DFT results

Mg₃Cu₃As₄ in P4̄3m by GGA-PBE -> atomic volume 20 Å³/atom
Pt₂In₃Al in Cmmm by AM05 -> calculated bandgap energy 0.0 eV
Zn₈S₅Se₃ in P3m1, +1% uniaxial strain parallel to [11̄00] by GGA-PBEsol -> electron effective mass 0.14 m0
stannite Cu₂CdSnS₄, under biaxial strain of +2.4% in the (001) plane by r²SCAN -> a 5.719 Å, unit-cell parameter c 10.53 Å, volumetric mass density 4.693 g/cc, mean nearest-neighbor separation 2.373 Å, shortest Sn–neighbor distance in the first coordination shell 2.443 Å, longest Sn bond length in the first coordination shell 2.443 Å; vs experimental value: unstrained Cu2CdSnS4 (I-42m): a = 5.586, c = 10.83 Å (298 K); unstrained Cu2CdSnS4 (tetragonal, I-42m): density = 4.77 g/cm³ (calculated from X-ray cell)
RbAgIn₂Br₈ in P1̄ by r²SCAN -> atomic volume 32 Å³/atom
CuMg in Pm3̄m, +2.25% [001]/[110] shear strain by AM05 -> near-Fermi-level density of states (DOS, window half-width ≈ 0.2 eV) 0.291 states/eV per atom, average electron speed at the Fermi level 11.56 10⁵ m/s, strain-induced change in total energy 1.488 meV/atom, shear stress 1.424 GPa
Ti₆BSi₂ in P6̄2m, under biaxial strain of +1.6% in the (0001) plane by GGA-PBEsol -> near-Fermi-level density of states (DOS, window half-width ≈ 0.2 eV) 0.634 states/eV per atom, strain-induced change in total energy 6.674 meV/atom, mean in-plane stress (negative in compression) 4.726 GPa
HfZr₃O₈ in P4̄m2, +2.4% uniaxial strain parallel to [110] by r²SCAN -> electron effective mass 0.86 m0